First-principles data

Task: estimate the PBEsol, quasi-harmonic to first order result for Rh3GdB2 in P6/mmm.
Answer: PBEsol thermal pressure coefficient at 300 K 6.37 MPa/K, axial thermal expansivity α_a at T = 300 K using the PBEsol functional -3.5 ppm/K, CTE along b at 300 K (PBEsol) -3.5 ppm/K and CTE ∥ c at 300 K (PBEsol) 35.9 ppm/K